Simulation summary

A (102)-oriented surface of As4CdGeIn2 (I-4) was studied in r2SCAN+rVV10, where its surface energy σ equals 0.68 J/m^2.
A (112)-oriented surface of Co3Ni4Pt (P4/mmm) was studied in r2SCAN, where its surface energy σ equals 2.02 J/m^2.
Within r2SCAN, a (110)-oriented surface of K3Nb4O24Sr5V4 (C2) (remark: may be polar) is found to have a surface energy σ of 1.07 J/m^2.
Within r2SCAN, a (101)-oriented surface of NNbO3Zr (P2_1) is found to have a surface energy σ of 1.51 J/m^2.